Computed values

vdW-DF run on ReMoW2Se8 in No. 25, phosphorus at the selenium position (site 1 of 4), 1 in 16 (remark: doubtful: the cells may differ in a second way, such as a distortion that only some of them made, so their differences needn't come from the stated change) finished: density of states within about 0.4 eV of the Fermi energy = 0.269 states/eV per atom
r2SCAN+SOC run on Sr3Ba in No. 225, neutral barium self-interstitial, 32-atom cell finished: density of states within about 0.4 eV of the Fermi energy = 1.353 states/eV per atom
rev-vdW-DF2 run on TaWSe4 in P-6m2 finished: density of states within about 0.4 eV of the Fermi energy = 0.373 states/eV per atom
DFT (LDA) run on Cu4PtY in No. 216 finished: density of states within about 0.4 eV of the Fermi energy = 0.480 states/eV per atom
rev-vdW-DF2 run on VNbTi2Ge8 in No. 21 finished: density of states within about 0.4 eV of the Fermi energy = 0.433 states/eV per atom
PBE+D3(BJ) run on NbW2MoS8 in P3m1, neutral Nb-on-W antisite (site 2 of 2), 36-atom cell finished: density of states within about 0.4 eV of the Fermi energy = 0.265 states/eV per atom
DFT-PBEsol run on HgCaGeSb2 in No. 187, scandium at the calcium position, 25% Sc finished: density of states within about 0.4 eV of the Fermi energy = 0.421 states/eV per atom
DFT-PBEsol run on MoCrN2 in No. 194, titanium at the molybdenum position, 25% Ti finished: density of states within about 0.4 eV of the Fermi energy = 0.578 states/eV per atom
DFT (LDA) run on TaWMo2N4 in P3m1 finished: density of states within about 0.4 eV of the Fermi energy = 0.342 states/eV per atom
r2SCAN+D3(BJ) run on ZrCl3 in No. 193, hafnium at the zirconium position, 16.7% Hf finished: density of states within about 0.4 eV of the Fermi energy = 0.219 states/eV per atom
GFN1-xTB (tight binding) run on Si2GeC in No. 115 finished: density of states within about 0.4 eV of the Fermi energy = 0.110 states/eV per atom
DFT-PBE run on Ge2Si2C in No. 8, aluminum at the germanium position (next to 4 Ge), 1 in 12 finished: density of states within about 0.4 eV of the Fermi energy = 0.177 states/eV per atom
DFT-PBE run on rock-salt LuS in No. 225 finished: density of states within about 0.4 eV of the Fermi energy = 0.409 states/eV per atom
DFT-PBE run on Ti3Nb3Al2C4 in P-3m1, neutral C vacancy (next to 6 Nb), 48-atom cell finished: density of states within about 0.4 eV of the Fermi energy = 0.355 states/eV per atom
revPBE run on rutile-type OsO2 finished: density of states within about 0.4 eV of the Fermi energy = 0.547 states/eV per atom
DFT (LDA) run on Al3Ga4BN4As4 in No. 156 finished: density of states within about 0.4 eV of the Fermi energy = 0.115 states/eV per atom
DFT-r2SCAN run on ZnSn2MgO4 in No. 65 finished: density of states within about 0.4 eV of the Fermi energy = 0.127 states/eV per atom
DFT-PBEsol run on Al5GaN3As3 in No. 156 finished: density of states within about 0.4 eV of the Fermi energy = 0.112 states/eV per atom
AM05 run on PdPtSi in No. 119, neutral antisite palladium on the platinum sublattice, 24-atom cell finished: density of states within about 0.4 eV of the Fermi energy = 0.424 states/eV per atom
DFT-PBEsol run on InTi2C MAX phase, silver at the indium position, 25% Ag finished: density of states within about 0.4 eV of the Fermi energy = 0.488 states/eV per atom
DFT-PBEsol run on Zr2CO in P4/mmm finished: density of states within about 0.4 eV of the Fermi energy = 0.360 states/eV per atom
DFT-r2SCAN run on SrLi2 in No. 227, lanthanum at the strontium position, 1 in 16 finished: density of states within about 0.4 eV of the Fermi energy = 0.758 states/eV per atom
DFT-PBE run on TiZr2HfSi4 in No. 6, tantalum at the zirconium position (site 1 of 2), 12.5% Ta finished: density of states within about 0.4 eV of the Fermi energy = 0.349 states/eV per atom
DFT-PBEsol run on Al3Nb2Hf3 in No. 193, zirconium at the niobium position, 1 in 8 finished: density of states within about 0.4 eV of the Fermi energy = 0.754 states/eV per atom
DFT-PBE run on CSi2 in No. 156 finished: density of states within about 0.4 eV of the Fermi energy = 0.181 states/eV per atom
DFT-PBEsol run on TaMoC2 in P-6m2, neutral H interstitial, 36-atom cell finished: density of states within about 0.4 eV of the Fermi energy = 0.465 states/eV per atom
DFT-r2SCAN run on Sn2GeSi in No. 160 finished: density of states within about 0.4 eV of the Fermi energy = 0.144 states/eV per atom
DFT-PBEsol run on SbNbTe4 in No. 10, tin at the niobium position, 1 in 4 finished: density of states within about 0.4 eV of the Fermi energy = 0.515 states/eV per atom
SCAN run on C15 Ir2Y, silver at the iridium position, 1 in 16 finished: density of states within about 0.4 eV of the Fermi energy = 0.670 states/eV per atom
DFT-PBEsol run on Nb3TaAs2P2 in No. 25, silicon at the arsenic position (next to 4 Nb and 2 Ta), 25% Si (remark: doubtful) finished: density of states within about 0.4 eV of the Fermi energy = 0.339 states/eV per atom
DFT-r2SCAN run on GaInAlTe2S2 in No. 6 finished: density of states within about 0.4 eV of the Fermi energy = 0.241 states/eV per atom
optB88-vdW run on A15 SnNb3 in No. 223 finished: density of states within about 0.4 eV of the Fermi energy = 1.182 states/eV per atom